{"compound": "La₄AuSn", "space_group": "P2₁/m", "method": "r2SCAN meta-GGA", "average La Bader charge [e]": 0.95, "average Au Bader charge [e]": -1.95, "average Sn Bader charge [e]": -1.86}
{"compound": "Ag₂NiCl₆", "space_group": "Pnnm", "method": "r2SCAN meta-GGA", "Neel temperature [K]": 65, "mean-field estimate of the ordering temperature [K]": 76, "Θ_CW [K]": -19, "magnon bandwidth W [meV]": 27}
{"compound": "Ti₆MnSb₂", "space_group": "P6̄2m", "method": "r2SCAN+SOC", "manganese orbital moment m_orb for S ∥ c [μB]": 0.004, "Mn orbital magnetic moment (spin quantization axis along a) [μB]": 0.003}
{"compound": "CaLa₂CrO₆", "space_group": "P1̄", "method": "r2SCAN+SOC", "orbital moment per Cr atom for M ∥ [0.73 0.61 1] [μB]": -0.035, "orbital moment per Cr atom for M ∥ [1 −0.10 0.14] [μB]": -0.034}
{"compound": "interfacial Cl interstitial, WSi₂(110) on Si(111)", "system": "1.95×10¹⁴ cm⁻²", "method": "r2SCAN meta-GGA", "remark": "another sort of site lies lower; the contact is strongly strained; a lone dopant may differ; an idealized interface; this method failed its lab check", "energy of segregation from the silicon interior to the interface [eV]": -2.08, "impurity segregation energy (interface minus bulk WSi₂) [eV]": -9.38}
{"compound": "VFe₄Co", "space_group": "P4/mmm", "method": "r2SCAN+SOC", "anisotropy constant K [MJ/m³]": -0.67, "magnetocrystalline anisotropy (MCA) [meV per magnetic atom]": -0.049}
{"compound": "Ba₂MgPt", "space_group": "P3m1", "method": "r2SCAN+rVV10", "ħω_p [eV]": 0.83, "rms band velocity at the Fermi level [×10⁵ m/s]": 2.88, "λ × ρ_0 [×10⁻¹⁶ Ω m²]": 225, "ħω_p,min [eV]": 0.76, "maximum plasma energy ħω_p [eV]": 0.86, "ρλ product along the best axis [×10⁻¹⁶ Ω m²]": 216}
{"compound": "BaLa₂Rh", "space_group": "R3m", "method": "r2SCAN meta-GGA", "barium 5d density of states at the Fermi energy per eV per barium atom": 0.88, "lanthanum 5d density of states at the Fermi energy per eV per lanthanum atom": 0.72, "lanthanum 4f density of states at the Fermi energy per eV per lanthanum atom": 0.063, "rhodium 4d density of states at the Fermi energy per eV per rhodium atom": 0.071}
{"compound": "LaFe2Ga3", "space_group": "Cmcm", "method": "r2SCAN+SOC", "Fe orbital magnetic moment (spin quantization axis along a) [μB]": 0.058}
{"compound": "YBO₂Se", "space_group": "Cmc2₁", "system": "evaluated at temperature T = 300 K", "method": "r2SCAN meta-GGA", "median speed of heat-carrying phonons along the lowest-κ direction [km/s]": 2.1}
{"compound": "amorphous Co68Y22B10", "method": "r2SCAN meta-GGA", "remark": "a learned potential made the glass; the density missed its lab check", "mean coordination by solid-angle shells": 11.540, "mean bond length by solid-angle shells [Å]": 2.69}
{"compound": "KHg₂AlSe₄", "space_group": "I222", "method": "r2SCAN+rVV10", "Hg NQCC (absolute value) [MHz]": 551, "Hg NQR frequency ν_NQR (highest line) [MHz]": 277}
{"compound": "Y5Ir2In", "space_group": "I4/mcm", "system": "193Ir Mössbauer spectrum", "method": "r2SCAN meta-GGA", "iridium quadrupole splitting Δ [mm/s]": -2.32, "EFG V_zz (Ir) [×10²¹ V/m²]": -15.0, "EFG asymmetry parameter η at the Ir site": 0.21}
{"compound": "Y3AlC3", "space_group": "Pmma", "system": "electrons", "method": "HSE06+SOC", "Seebeck coefficient α for a doping density of 1e+21/cm³ at 900 K [μV K⁻¹]": 1}
{"compound": "Ba₂Nb₂O₇", "space_group": "Cmc2₁", "system": "fluorine replacing oxygen, 4a position with (x, y, z) = (0, 0.3, 0.21)", "method": "r2SCAN with HSE06 band edges", "remark": "further charges may be stable", "structural relaxation energy after a defect of charge 0 captures a hole [eV]": 0.64, "free-to-bound emission linewidth at 300 K (hole capture in charge state 0) [eV]": 0.57}
{"compound": "SrOsO₄", "space_group": "Pbcm", "method": "r2SCAN meta-GGA", "EFG V_zz (Os) [×10²¹ V/m²]": -44.3, "EFG asymmetry parameter η at the Os site": 0.71}
{"compound": "TiV₃N₄", "space_group": "Pm3̄m", "system": "Ti 2p core level, reference: titanium, in space group 194", "method": "r2SCAN meta-GGA", "core-level shift [eV]": 1.36, "screening contribution to the core-level shift [eV]": 0.04}
{"compound": "Ba₂Ga₆O₁₁", "space_group": "Pnnm", "system": "carbon replacing oxygen, Wyckoff site 8h, x = 0.14, y = 0.95, z = 0.16, growth conditions giving the lowest defect formation energy", "method": "r2SCAN with HSE06 band edges", "remark": "further charges may be stable", "formation energy in the +3 charge state with the Fermi level at the valence band maximum [eV]": -2.16, "formation energy in the +2 charge state with the Fermi level at the valence band maximum [eV]": -0.52}
{"compound": "B₆C", "space_group": "R3̄m", "method": "HSE06+SOC", "relaxation-time-normalized electrical conductivity of the undoped crystal parallel to the a axis at 300 K [×10¹⁸ per Ω m s]": 0.57, "relaxation-time-normalized electrical conductivity of the undoped crystal parallel to the a axis at 600 K [×10¹⁸ per Ω m s]": 5.0, "relaxation-time-normalized electrical conductivity of the undoped crystal parallel to the a axis at 900 K [×10¹⁸ per Ω m s]": 12, "undoped electrical conductivity over relaxation time along the c axis at 300 K [×10¹⁸ per Ω m s]": 0.30, "undoped electrical conductivity over relaxation time along the c axis at 600 K [×10¹⁸ per Ω m s]": 2.6, "undoped electrical conductivity over relaxation time along the c axis at 900 K [×10¹⁸ per Ω m s]": 6.1}
{"compound": "Ba₂YGeS₅", "space_group": "Cmc2₁", "method": "r2SCAN+SOC", "remark": "The undoped crystal's own electrons and holes change the coefficient by 10 μV/K or more up to 10²¹ per cm³ at 300 K, up to 10²¹ at 600 K and up to 10²¹ at 900 K, and the second set's often at heavier doping and lower temperature too. Those values, of which some even have their sign reversed, hang on the overlap, and on giving electrons and holes the same relaxation time. r2SCAN can close a real gap", "undoped a-axis Seebeck coefficient at 300 K [μV K⁻¹]": 0, "intrinsic b-axis thermopower at 300 K [μV K⁻¹]": -3}
{"compound": "ordered ZnTe₀.₂Se₀.₈", "space_group": "R3m", "method": "r2SCAN meta-GGA", "single-axis rms displacement u_rms (Zn, 0 K) [Å]": 0.049, "single-axis rms displacement u_rms (Te, 0 K) [Å]": 0.039, "single-axis rms displacement u_rms (Se, 0 K) [Å]": 0.042}
{"compound": "Ga₄TiO₈", "space_group": "C2/m", "system": "chlorine replacing oxygen, Wyckoff position 4i (0.44, 0, 0.08), at the chemical potential limit that most favours the defect", "method": "r2SCAN with HSE06 band edges", "remark": "further charges may be stable", "midgap formation energy [eV]": -0.39}
{"compound": "RbZn₂(HPO₄)(PO₄)", "space_group": "P1̄", "system": "evaluated at temperature T = 300 K", "method": "r2SCAN meta-GGA", "four-phonon percentage of the total scattering rate of heat-carrying phonons": 13, "100 × κ_C/(κ_P + κ_C)": 26}
{"compound": "SrMnAuP", "space_group": "P4/nmm", "method": "r2SCAN+SOC", "anisotropy constant K [MJ/m³]": 0.17, "magnetocrystalline anisotropy (MCA) [meV per magnetic atom]": 0.089}